Calculated properties

Crystal & System & Functional & Remark & Isotropic ⁷⁹Br hyperfine coupling a [MHz] & Anisotropic ⁷⁹Br hyperfine constant b (A∥ = a + 2b) [MHz] \\
\hline
m-HfO$_2$ & Br incorporated on the O sublattice, charge 0, spin 1/2, on the O site with 3 Hf at a mean 2.08 Å, about C1 symmetry, nucleus: Br with 3 Hf at 2.49 to 2.68 Å and 4 O at 2.60 to 2.84 Å, part of the defect, 2.49 Å from the atom with the most spin & r2SCAN on HSE06 geometries & the isotropic part lacks core polarization; in a test radical the isotropic part was over 25% off the all-electron value & -12.1 & -2.10 \\